Computed values

## TaNiGa (space group Cmcm)
r2SCAN results
largest atomic magnetic moment: 0.32 Bohr magnetons
magnetic polarization J: 0.17 T
magnitude of the spin polarization at the Fermi level: 5 %
E(lowest non-FM order) − E(FM): 6 meV per magnetic atom

## LiMgTiF6 (space group P312)
r2SCAN results
remark: the magnetic order is undecided
largest atomic magnetic moment: 0.72 Bohr magnetons
magnetic polarization J: 0.12 T
E(lowest non-FM order) − E(FM): -1 meV per magnetic atom

## Tb4FeCr3O12 (space group P2/m)
r2SCAN+rVV10 results
remark: 4f moments left out
largest atomic magnetic moment: 3.82 Bohr magnetons
magnetic polarization J: 0.00 T
E(lowest non-FM order) − E(FM): -37 meV per magnetic atom

## CsMn2FeO6 (space group C2/m)
r2SCAN+U results
remark: the magnetic order is undecided
largest atomic magnetic moment: 3.97 Bohr magnetons
magnetic polarization J: 0.07 T
E(lowest non-FM order) − E(FM): -40 meV per magnetic atom